First-principles data

Formula; Case; Functional; Remark; Result
the reaction Mo(N(CH3)2)* → Mo* + N(CH3)2* on Si-terminated hexagonal MoSi2(10-11); -; optB88-vdW//rev-vdW-DF2; "the same calculation in rev-vdW-DF2 missed its lab check; the saddle has no imaginary mode on a rigid slab"; activation barrier from the adsorbed reactant 0.82 eV
dissociation of adsorbed Zn(C₂H₅)(acac) into adsorbed Zn(C₂H₅) and adsorbed acetylacetonate on the (111) surface of Rh; acac: acetylacetonate; rev-vdW-DF2; this method missed its lab check; "activation barrier from the adsorbed reactant 0.15 eV; energy of the transition state relative to the gas-phase reactant -2.21 eV"
the reaction CH2ICHO* → CH2ICO* + H* on Ru(0001); -; RPBE//rev-vdW-DF2; "a reactant or product has no intact minimum; further bonds break past the saddle"; "activation barrier from the adsorbed reactant 0.10 eV; energy of the transition state relative to the gas-phase reactant -0.49 eV"
splitting of surface-bound SiH₂SiH₂ into 2 surface-bound SiH₂ fragments on silicon-terminated NiSi₂(111); -; r²SCAN+rVV10//rev-vdW-DF2; the same calculation in rev-vdW-DF2 missed its lab check; activation barrier from the adsorbed reactant 1.25 eV
the reaction CH3CH2CH2* → CH3CHCH2* + H* on Si-terminated MnP-type RhSi(011) (axes b < a < c); -; rev-vdW-DF2; this method missed its lab check; activation barrier from the adsorbed reactant 1.20 eV
reaction Ta((CH3)3CN)(N(CH3)2)2(NH)* → Ta((CH3)3CN)(HN(CH3)2)(N(CH3)2)N* on N-terminated ε-TaN(10-11); -; r²SCAN+rVV10//rev-vdW-DF2; the same calculation in rev-vdW-DF2 missed its lab check; activation barrier from the adsorbed reactant 1.24 eV
elementary step HCHO* → HCO* + H* at the Ni/Si-terminated (111) surface of NiSi; -; RPBE//rev-vdW-DF2; -; "activation barrier from the adsorbed reactant 1.00 eV; energy of the transition state relative to the gas-phase reactant -0.61 eV"
loss of one H atom from adsorbed CH₃NH₂ to the W(110) surface, leaving CH₃NH* and H*; -; rev-vdW-DF2; this method missed its lab check; "activation barrier from the adsorbed reactant 0.84 eV; energy of the transition state relative to the gas-phase reactant -0.55 eV"
loss of one H atom from adsorbed CH₃N(CH₃)CH₂CN(CH₃)CH₃ to the Ni(111) surface, leaving CH₃N(CH₂)CH₂CN(CH₃)CH₃* and H*; -; RPBE//rev-vdW-DF2; -; activation barrier from the adsorbed reactant 0.94 eV
elementary step CH₃NHCH₂* → CH₃NHCH* + H* at the Al/Co-terminated (110) surface of CoAl; -; optB88-vdW//rev-vdW-DF2; the same calculation in rev-vdW-DF2 missed its lab check; activation barrier from the adsorbed reactant 0.27 eV
Al(CH₃)F(ads) → AlF(ads) + CH₃(ads) on mixed-terminated (Al/Rh) RhAl(110); -; rev-vdW-DF2; this method missed its lab check; activation barrier from the adsorbed reactant 0.72 eV
splitting of chemisorbed SiH₃CH₃ into adsorbed SiH₂CH₃ and a hydrogen adatom on Si-terminated NbSi₂(101̄2); -; rev-vdW-DF2; this method missed its lab check; "activation barrier from the adsorbed reactant 0.03 eV; energy of the transition state relative to the gas-phase reactant -0.82 eV"
H₂O(ads) → OH(ads) + H(ads) on Mo(110) at an O precoverage of 15.2 nm⁻²; 1.12 nm² surface supercell; rev-vdW-DF2; "this method missed its lab check on clean surfaces' barriers; the surface itself rearranges; the barrier may be too high, as the path starts above the reactants' lowest state; the layer rearranges into a higher form than its reference, and a lower one may exist"; "activation barrier from the adsorbed reactant 4.06 eV; reverse activation barrier from the separately adsorbed products 3.14 eV"
the reaction Al(CH3)2Cl* → Al(CH3)2* + Cl* on Al-terminated θ-CuAl2(001) precovered with 2.2 acac per nm²; 1.83 nm² cell, acac: acetylacetonate; optB88-vdW//rev-vdW-DF2; "the same calculation in rev-vdW-DF2 missed its lab check on clean surfaces' barriers; the surface itself rearranges; the layer has a lower arrangement that the search missed; the saddle has no imaginary mode on a rigid slab"; activation barrier from the adsorbed reactant 0.81 eV
surface reaction AlH₃Br* → AlH₃* + Br* on the Al-terminated γ-TiAl(110) surface; -; rev-vdW-DF2; "this method missed its lab check; a bond is so stretched that an adsorbate may be little more than its pieces"; activation barrier from the adsorbed reactant 0.58 eV
H scission step SiH₃OC(CH₃)(CHC(CH₃)(O))* → SiH₂OC(CH₃)(CHC(CH₃)(O))* + H* on the (0001) facet of Co; -; r²SCAN+rVV10//rev-vdW-DF2; "the same calculation in rev-vdW-DF2 missed its lab check; a lower, chelated state may have been missed; the path may rise further; it probably has a faster way to split; only an estimate, as no saddle converged; further bonds break past the saddle"; activation barrier from the adsorbed reactant 0.27 eV
the reaction CH3NH2* → CH3NH* + H* on Mo/N-terminated β-Mo2N(001); -; r²SCAN+rVV10//rev-vdW-DF2; the same calculation in rev-vdW-DF2 missed its lab check; "activation barrier from the adsorbed reactant 1.09 eV; energy of the transition state relative to the gas-phase reactant -0.48 eV"
reaction Ni(Me-amd)2* → Ni(CH3NC(CH3)NCH2)(Me-amd)* + H* on Al/Ni-terminated NiAl(110); Me-amd: N,N'-dimethylacetamidinate; optB88-vdW//rev-vdW-DF2; the same calculation in rev-vdW-DF2 missed its lab check; "activation barrier from the adsorbed reactant 1.26 eV; energy of the transition state relative to the gas-phase reactant -2.25 eV"
splitting of chemisorbed AlHF₂ into adsorbed AlHF and a fluorine adatom on Al-terminated Al₃Ti(110); -; optB88-vdW//rev-vdW-DF2; the same calculation in rev-vdW-DF2 missed its lab check; "activation barrier from the adsorbed reactant 0.63 eV; energy of the transition state relative to the gas-phase reactant -1.23 eV"
reaction Al(acac)(CH3)* → Al(acac)* + CH3* on Al/Sc-terminated Al3Sc(111); acac: acetylacetonate; r²SCAN+rVV10//rev-vdW-DF2; the same calculation in rev-vdW-DF2 missed its lab check; activation barrier from the adsorbed reactant 1.11 eV
splitting of chemisorbed CH₂CHCH₂ into adsorbed CH₂CHCH and a hydrogen adatom on Si-terminated CoSi₂(111); -; rev-vdW-DF2; "this method missed its lab check; the barrier may be too low, as DFT didn't follow the whole path"; activation barrier from the adsorbed reactant 0.89 eV
splitting of chemisorbed CH₃O into adsorbed HCHO and a hydrogen adatom on Si-terminated Mo₃Si(110); -; RPBE//rev-vdW-DF2; -; activation barrier from the adsorbed reactant 1.35 eV
loss of one H atom from adsorbed Ir(CH₂CHCH₂)(CO)₃ to the Ir(111) surface, leaving Ir(CH₂CCH₂)(CO)₃* and H*; -; optB88-vdW//rev-vdW-DF2; "the same calculation in rev-vdW-DF2 missed its lab check; a bond is so stretched that an adsorbate may be little more than its pieces; a ligand is bound by another atom than usual; the barrier may be far too high, as the path may not begin at the reactant's lowest pose; it probably has a faster way to split"; activation barrier from the adsorbed reactant 0.51 eV
reaction SiF₂CH₃* → CH₃* + SiF₂* on Ru/Si-terminated CsCl-type RuSi(110); -; RPBE//rev-vdW-DF2; -; activation barrier from the adsorbed reactant 1.18 eV
the reaction CH3NH2* → CH2NH2* + H* on Al/Ir-terminated IrAl(110); -; r²SCAN+rVV10//rev-vdW-DF2; the same calculation in rev-vdW-DF2 missed its lab check; "activation barrier from the adsorbed reactant 0.87 eV; energy of the transition state relative to the gas-phase reactant -0.45 eV"
dissociation of adsorbed CH₃NH₂ into adsorbed CH₃NH and H on Si/Ti-terminated C54 TiSi₂(131) (a < b < c setting); -; rev-vdW-DF2; this method missed its lab check; "activation barrier from the adsorbed reactant 0.99 eV; energy of the transition state relative to the gas-phase reactant -0.64 eV"
the reaction MoOCl2* → MoCl2* + O* on Si-terminated Mo5Si3(110); -; optB88-vdW//rev-vdW-DF2; the same calculation in rev-vdW-DF2 missed its lab check; activation barrier from the adsorbed reactant 0.81 eV
AlH₂(N(CH₃)₂)* → AlH(N(CH₃)₂)* + H* on Al-terminated Al₃Ta(110); -; r²SCAN+rVV10//rev-vdW-DF2; "the same calculation in rev-vdW-DF2 missed its lab check; the top lies below the separated reactants or products"; "activation barrier from the adsorbed reactant 0.55 eV; energy of the transition state relative to the gas-phase reactant -2.19 eV"
reaction Pt(MeCp)(CH2)(CH3)2* → Pt(MeCp)(CH3)2* + CH2* on Si-terminated PtSi(011) (axes b < a < c); -; optB88-vdW//rev-vdW-DF2; "the same calculation in rev-vdW-DF2 missed its lab check; the barrier may be far too high, as the path may not begin at the reactant's lowest pose"; activation barrier from the adsorbed reactant 1.25 eV